[B2GP-PLYP-D3(BJ)//ωB97X-D3(BJ)] gas-phase dissociative electron attachment e⁻ + AcOnBu → nBu + OAc⁻, parent molecule: butyl acetate (remark: not checked against measurements): thermodynamic threshold (T = 0 K) = 0.54 eV
[PBE0-D3(BJ)//ωB97X-D3(BJ)] dissociative (e,2e) reaction of gas-phase SbO2Br leading to neutral SbOBr and the O⁺ ion (remark: not checked against measurements): thermodynamic threshold (T = 0 K) = 15.97 eV
[ωB97M-V//ωB97X-D3(BJ)] gas-phase electron-impact dissociative ionization e + GeI3 → GeI2⁺ + I + 2e (remark: not checked against measurements): thermodynamic threshold (T = 0 K) = 9.93 eV
[CCSD(T)//ωB97X-D3(BJ)] dissociative (e,2e) reaction of gas-phase GaFBr2 leading to neutral GaBr2 and the F⁺ ion (remark: not checked against measurements): thermodynamic threshold (T = 0 K) = 22.54 eV
[ωB97M-V//ωB97X-D3(BJ)] gas-phase negative ion formation via e⁻ + MoOCl3 → MoOCl2 + Cl⁻ (remark: not checked against measurements): thermodynamic threshold (T = 0 K) = -0.37 eV
[CCSD(T)//ωB97X-D3(BJ)] I-loss channel forming SbI⁻ in DEA to gaseous SbI2 (remark: not checked against measurements): thermodynamic threshold (T = 0 K) = 0.26 eV
[CCSD(T)//ωB97X-D3(BJ)] gas-phase negative ion formation via e⁻ + SiHFBrI → SiHFBr + I⁻ (remark: not checked against measurements): thermodynamic threshold (T = 0 K) = 0.24 eV
[r²SCAN-D4//ωB97X-D3(BJ)] gas-phase dissociative ionization e⁻ + Si(CH2tBu)(OMe)3 → Si(CH2tBu)(OMe)2 + OCH3⁺ (rearranged) + 2 e⁻ (remark: not checked against measurements): thermodynamic threshold (T = 0 K) = 12.34 eV
[CCSD(T)//ωB97X-D3(BJ)] EI fragmentation Al(SiCl3)Cl2 + e⁻ → [SiCl3]⁺ + AlCl2 + 2e⁻ (gas phase) (remark: not checked against measurements): thermodynamic threshold (T = 0 K) = 10.88 eV
[r²SCAN-D4//ωB97X-D3(BJ)] the gas-phase ion-pair formation e⁻ + WCl(NH2) → W(NH2)⁺ + Cl⁻ + e⁻ (remark: not checked against measurements; a ground state's spin is unsure): thermodynamic threshold (T = 0 K) = 7.92 eV
[r²SCAN-D4//ωB97X-D3(BJ)] the gas-phase dissociative electron attachment e⁻ + CH2CN → CHCN + H⁻, parent molecule: cyanomethyl radical (remark: not checked against measurements): thermodynamic threshold (T = 0 K) = 3.53 eV
[PBE0-D3(BJ)//ωB97X-D3(BJ)] gas-phase ion-pair formation e⁻ + InMe2(CF3) → InMe(CF3)⁺ + CH3⁻ + e⁻ (remark: not checked against measurements): thermodynamic threshold (T = 0 K) = 9.41 eV
[ωB97M-V//ωB97X-D3(BJ)] gas-phase dissociative ionization e⁻ + BMe(OMe) → B(OMe)⁺ + CH3 + 2 e⁻ (remark: not checked against measurements): thermodynamic threshold (T = 0 K) = 11.34 eV
[r²SCAN-D4//ωB97X-D3(BJ)] gas-phase ion-pair formation e⁻ + TiCl3(OEt) → TiCl3⁻ + OEt⁺ (rearranged) + e⁻ (remark: not checked against measurements): thermodynamic threshold (T = 0 K) = 8.77 eV
[B2GP-PLYP-D3(BJ)//ωB97X-D3(BJ)] the gas-phase dissociative electron attachment e⁻ + Mo(CO)(PH3) → Mo(CO)⁻ + PH3 (remark: not checked against measurements; a ground state's spin is unsure; the neutral has a lower form): thermodynamic threshold (T = 0 K) = 0.74 eV
[CCSD(T)//ωB97X-D3(BJ)] the gas-phase dissociative electron attachment e⁻ + VO(OH)3 → VO(OH)2 + OH⁻ (remark: not checked against measurements; some of this molecule's thresholds have a large triples correction): thermodynamic threshold (T = 0 K) = 2.47 eV
[ωB97M-V//ωB97X-D3(BJ)] gas-phase dissociative ionization e⁻ + WF5(NHMe) → WF5⁺ + NHMe + 2 e⁻ (remark: not checked against measurements): thermodynamic threshold (T = 0 K) = 12.31 eV
[r²SCAN-D4//ωB97X-D3(BJ)] electron-attachment-induced NO loss from gas-phase Rh(CO)(NO) giving Rh(CO)⁻ (remark: not checked against measurements): thermodynamic threshold (T = 0 K) = 1.49 eV
[B2GP-PLYP-D3(BJ)//ωB97X-D3(BJ)] dissociative electron capture by W(OH) in the gas phase to form W⁻ and OH (remark: not checked against measurements; includes a large, rough spin-orbit shift; a ground state's spin is unsure): thermodynamic threshold (T = 0 K) = 3.63 eV
[CCSD(T)//ωB97X-D3(BJ)] the gas-phase dissociative ionization e⁻ + TeCl(NEtMe) → Te(NEtMe) + Cl⁺ + 2 e⁻ (remark: not checked against measurements): thermodynamic threshold (T = 0 K) = 15.63 eV
[ωB97M-V//ωB97X-D3(BJ)] gas-phase dissociative electron attachment e⁻ + ZrMeCl → ZrCl + CH3⁻ (remark: not checked against measurements; a ground state's spin is unsure): thermodynamic threshold (T = 0 K) = 3.07 eV
[ωB97M-V//ωB97X-D3(BJ)] the gas-phase ion-pair formation e⁻ + GeHMeCl2 → GeHMeCl⁺ + Cl⁻ + e⁻ (remark: not checked against measurements): thermodynamic threshold (T = 0 K) = 7.97 eV
[r²SCAN-D4//ωB97X-D3(BJ)] gas-phase ion-pair formation e⁻ + SiMe3(CF3) → SiMe3⁺ + CF3⁻ + e⁻ (remark: not checked against measurements): thermodynamic threshold (T = 0 K) = 8.49 eV
[B2GP-PLYP-D3(BJ)//ωB97X-D3(BJ)] gas-phase dissociative ionization e⁻ + IrMe2 → IrMe + CH3⁺ + 2 e⁻ (remark: not checked against measurements): thermodynamic threshold (T = 0 K) = 12.41 eV